Calculated properties

compound; case; functional; remark; result
the reaction Rh(cod)(Cp)* → Rh(cyclo[CCH2CH2CHCHCH2CH2CH])(Cp)* + H* on Rh(211); cod: 1,5-cyclooctadiene; rev-vdW-DF2; this method missed its lab check; "activation energy (Ea) relative to the adsorbed reactant state 0.34 eV; apparent activation energy relative to the gas-phase reactant -2.82 eV"
decomposition of surface-bound SiH3OC(CH3)(CHC(CH3)(O)) to adsorbed acetylacetonate and adsorbed SiH3 on copper (111); acac: acetylacetonate; RPBE//rev-vdW-DF2; "a lower, chelated state may have been missed; it probably has a faster way to split; the reactant is unbound in this method, so this means little"; activation energy (Ea) relative to the adsorbed reactant state 0.60 eV
dissociation of adsorbed CH3NCH2 into CH3NCH* and H* on Al-terminated Al3Ta(110); -; r²SCAN+rVV10//rev-vdW-DF2; the same calculation in rev-vdW-DF2 missed its lab check; "activation energy (Ea) relative to the adsorbed reactant state 1.10 eV; apparent activation energy relative to the gas-phase reactant -0.55 eV"
dissociation of adsorbed C2H6 into 2 adsorbed CH3 on Ir(211); -; r²SCAN+rVV10//rev-vdW-DF2; the same calculation in rev-vdW-DF2 missed its lab check; "activation energy (Ea) relative to the adsorbed reactant state 1.45 eV; apparent activation energy relative to the gas-phase reactant 0.88 eV"
the reaction CpH* → (Cp)* + H* on Ru(10-11); -; r²SCAN+rVV10//rev-vdW-DF2; the same calculation in rev-vdW-DF2 missed its lab check; "activation energy (Ea) relative to the adsorbed reactant state 0.34 eV; apparent activation energy relative to the gas-phase reactant -2.83 eV"
the reaction SiH3N(CH3)2* → N(CH3)2* + SiH3* on Si-terminated NiSi2(111); -; rev-vdW-DF2; "this method missed its lab check; only an estimate, as no saddle converged"; "activation energy (Ea) relative to the adsorbed reactant state 0.41 eV; apparent activation energy relative to the gas-phase reactant -0.52 eV"
Ti(CH2)(CH3)* fragmentation step giving Ti(CH3)* + CH2* on a TiN(100) slab with an N/Ti mixed termination; -; r²SCAN+rVV10//rev-vdW-DF2; the same calculation in rev-vdW-DF2 missed its lab check; activation energy (Ea) relative to the adsorbed reactant state 2.25 eV
chlorine transfer from adsorbed SiCl2I2 to the Si-terminated (10-11) surface of hexagonal MoSi2 to form adsorbed SiClI2; -; r²SCAN+rVV10//rev-vdW-DF2; "the same calculation in rev-vdW-DF2 missed its lab check; an earlier saddle may be higher"; "activation energy (Ea) relative to the adsorbed reactant state 0.52 eV; apparent activation energy relative to the gas-phase reactant -0.13 eV"
the reaction OSiO* → SiO* + O* on Si-terminated Mo3Si(110); -; r²SCAN+rVV10//rev-vdW-DF2; the same calculation in rev-vdW-DF2 missed its lab check; activation energy (Ea) relative to the adsorbed reactant state 1.02 eV
CCH2OH(a) → CH2C(a) + OH(a) on the cobalt (0001) surface; -; r²SCAN+rVV10//rev-vdW-DF2; the same calculation in rev-vdW-DF2 missed its lab check; activation energy (Ea) relative to the adsorbed reactant state 0.51 eV
BF3* → BF2* + F* on Mo(111); -; RPBE//rev-vdW-DF2; -; "activation energy (Ea) relative to the adsorbed reactant state 0.25 eV; apparent activation energy relative to the gas-phase reactant -0.27 eV"
reaction CH3CH(CH2)NCHCNC(a) → CH3C(CH2)NCHCNC(a) + H(a) on δ-Ni2Si(100), Ni termination, b < a < c axis convention; -; r²SCAN+rVV10//rev-vdW-DF2; the same calculation in rev-vdW-DF2 missed its lab check; activation energy (Ea) relative to the adsorbed reactant state 0.60 eV
dissociation of adsorbed SiF3CH3 into SiF2CH3* and F* on Si-terminated TaSi2(10-12); -; r²SCAN+rVV10//rev-vdW-DF2; the same calculation in rev-vdW-DF2 missed its lab check; "activation energy (Ea) relative to the adsorbed reactant state 0.86 eV; apparent activation energy relative to the gas-phase reactant 0.52 eV"
dissociation of adsorbed CHCCHCHC into adsorbed CCHCHC and CH on Si-terminated C49 TiSi2(021) (lattice parameters a < c < b); -; RPBE//rev-vdW-DF2; the barrier may be too low, as DFT didn't follow the whole path; activation energy (Ea) relative to the adsorbed reactant state 1.51 eV
decomposition of chemisorbed or physisorbed AlH2I to surface-bound AlH2 and I on Al/Ir-terminated IrAl(110); -; rev-vdW-DF2; "this method missed its lab check; a bond is so stretched that an adsorbate may be little more than its pieces; the barrier may be far too high, as the path may not begin at the reactant's lowest pose; the saddle is mainly another motion than the bond's breaking"; activation energy (Ea) relative to the adsorbed reactant state 0.68 eV
splitting of chemisorbed CF3C(O)CC(CF)O into adsorbed CC(O)CC(CF3)O and a fluorine adatom on Al-terminated θ-CuAl2(001); -; optB88-vdW//rev-vdW-DF2; "the same calculation in rev-vdW-DF2 missed its lab check; the surface itself rearranges"; activation energy (Ea) relative to the adsorbed reactant state 0.28 eV